Formula & Symmetry & System & Functional & Remark & Result \\
\hline
ZrSiO$_{4}$ & F$\bar{4}$3m, No. 216 & 5 GPa & DFT-PBE & doubtful & reciprocal of the direction-averaged inverse hole effective mass 2.103 m_e \\
Ga$_{6}$ZnSiN$_{8}$ & P$\bar{4}$2m, No. 111 & - & AM05 & doubtful & reciprocal of the direction-averaged inverse hole effective mass 0.503 m_e \\
Ga$_{3}$In$_{3}$S$_{2}$Se$_{4}$ & Cm, No. 8 & ε_[100] = -3%, uniaxial & GLLB-SC & - & reciprocal of the direction-averaged inverse hole effective mass 0.296 m_e \\
Mg$_{6}$Cd$_{2}$S$_{5}$Se$_{3}$ & P3m1, No. 156 & +1.5% biaxial strain parallel to (0001) & mBJ & - & reciprocal of the direction-averaged inverse hole effective mass 0.629 m_e \\
ScInN$_{2}$ & P$\bar{4}$m2, No. 115 & - & DFT (LDA) & - & reciprocal of the direction-averaged inverse hole effective mass 1.108 m_e \\
ZnCdGeO$_{4}$ & Imma, No. 74 & +1.5% biaxial strain parallel to (010) & mBJ & doubtful & reciprocal of the direction-averaged inverse hole effective mass 3.323 m_e \\
Sc3Ga2AlN6 & Cm & at 16 GPa & r²SCAN+D3(BJ) & - & reciprocal of the direction-averaged inverse hole effective mass 0.590 m_e \\
Pb$_{2}$F$_{2}$ClBr & P4mm, No. 99 & ε_[100] = +3%, uniaxial & DFT-r2SCAN & doubtful & reciprocal of the direction-averaged inverse hole effective mass 1.259 m_e \\
CrWO$_{6}$ & Cmm2, No. 35 & +5.4% shear, axes [010] and [001] & DFT-PBEsol & - & reciprocal of the direction-averaged inverse hole effective mass 1.760 m_e \\
Al$_{2}$YLaO$_{6}$ & Imm2, No. 44 & - & DFT-PBE & doubtful & reciprocal of the direction-averaged inverse hole effective mass 1.025 m_e \\
GeSiN$_{2}$O & Cc, No. 9 & - & DFT-PBE & doubtful & reciprocal of the direction-averaged inverse hole effective mass 5.601 m_e \\
Mo$_{3}$WS$_{3}$Te$_{5}$ & Pm, No. 6 & 3 GPa & DFT (LDA) & - & reciprocal of the direction-averaged inverse hole effective mass 1.931 m_e \\
KRbH$_{4}$N$_{2}$ & Pm, No. 6 & ε_[100] = +1.5%, uniaxial & DFT-r2SCAN & doubtful & reciprocal of the direction-averaged inverse hole effective mass 1.943 m_e \\
SrCaTiO4 & I4mm & - & DFT-PBE & - & reciprocal of the direction-averaged inverse hole effective mass 1.481 m_e \\
theta-Al$_{2}$O$_{3}$ & - & under uniaxial strain of +2% in the [001] direction, other dimensions fixed & DFT-PBEsol & - & reciprocal of the direction-averaged inverse hole effective mass 4.577 m_e; E(ε) − E(0) 4.225 meV/atom; σ (uniaxial, tension positive) 7.585 GPa \\
AlIn$_{2}$P$_{2}$As & P3m1, No. 156 & - & DFT-PBE & - & reciprocal of the direction-averaged inverse hole effective mass 0.129 m_e; VRH shear modulus G 33.24 GPa; isotropic Young's modulus in the Voigt–Reuss–Hill (VRH) scheme 84.56 GPa; second-order elastic constant C$_{11}$ 111.2 GPa; second-order elastic constant C$_{12}$ 39.08 GPa \\
SnZnSSe & R3m & - & GLLB-SC & - & reciprocal of the direction-averaged inverse hole effective mass 0.582 m_e \\
B2 CsH & - & +2.25% shear, axes [110] and [001] & PBE+D3(BJ) & - & reciprocal of the direction-averaged inverse hole effective mass 0.508 m_e \\
beta-quartz GeO$_{2}$ & P6$_{2}$22, No. 180 & - & DFT-PBE & doubtful & reciprocal of the direction-averaged inverse hole effective mass 3.158 m_e \\
Al2SbAs & P-4m2 & - & rSCAN & - & reciprocal of the direction-averaged inverse hole effective mass 0.209 m_e \\
calcite-type GaBO$_{3}$ & - & - & DFT-r2SCAN & doubtful & reciprocal of the direction-averaged inverse hole effective mass 1.379 m_e \\
InLiO$_{2}$ & I4$_{1}$/amd, No. 141 & - & PBEsol+D3(BJ) & doubtful & reciprocal of the direction-averaged inverse hole effective mass 1.253 m_e \\
GeBi$_{3}$SbTe$_{7}$ & P3m1, No. 156 & -1.5% biaxial strain parallel to (0001) & rev-vdW-DF2 & - & reciprocal of the direction-averaged inverse hole effective mass 0.082 m_e; E(ε) − E(0) 3.164 meV/atom; ⟨σ$_{∥}$⟩ (tension positive) -1.020 GPa \\
TiGeO$_{4}$ & F$\bar{4}$3m, No. 216 & at the lattice parameters of SiGeO$_{4}$ & LAK & doubtful & reciprocal of the direction-averaged inverse hole effective mass 2.325 m_e \\